Calculated properties

## Hf2As (Pnnm), interstitial O
DFT (r2SCAN) results
binding energy E_b of one inserted O atom: 5.05 eV
partial atomic volume of a single added O atom: 0.0 Å^3
change in total magnetic moment of the cell on adding one O atom: 0.00 μ_B

## Sc4TeSe2 (#63)
r²SCAN+rVV10 results
net magnetization: 0.00 μ_B/atom

## La3O (#193)
DFT (r2SCAN) results
computed band gap: 0.00 eV

## W9S17 (#12)
r²SCAN+rVV10 results
bulk modulus: 59 GPa